Computed values

cubic ordered Sr₀.₅Ca₀.₅Y₂O₄ (F4̄3m), ε_biax = -2.4% in the (001) plane, all other strains zero; DFT (r2SCAN); effective mass of electrons: 0.69 m0
orthorhombic B₂CaSe₄ (Cccm); DFT (PBEsol); effective mass of electrons: 0.49 m0
Cd2LuSbO6 (C2/m), on the lattice of Ca2LuSbO6; mBJ; effective mass of electrons: 0.34 m0
Mg6SeS2Te3 (P31m), -0.5% biaxial strain in the (0001) plane; DFT (PBEsol); effective mass of electrons: 0.22 m0
orthorhombic Hg₄PbS₃Se₂ (Imm2); r²SCAN+rVV10; effective mass of electrons: 0.11 m0
Ca4TiN4 (P-1), -3% uniaxial strain along [001], other dimensions held; DFT (r2SCAN); effective mass of electrons: 0.55 m0
orthorhombic CGeSiSn (I2₁2₁2₁), +2% [010] uniaxial strain; hybrid DFT (HSE06); effective mass of electrons: 0.37 m0
monoclinic Na₆O₇Si₂ (P2/c); DFT (r2SCAN); effective mass of electrons: 0.49 m0
Mg4HgS2Te3 (Cm); DFT (PBEsol); effective mass of electrons: 0.18 m0
cubic perovskite KYbF3 (Pm-3m); r²SCAN+rVV10; effective mass of electrons: 0.52 m0
monoclinic O₈P₂TiZn (C2/m); DFT (r2SCAN) (remark: doubtful); effective mass of electrons: 2.94 m0
monoclinic Cu₂S₅Y₂Zn (Cm); SG4; effective mass of electrons: 0.47 m0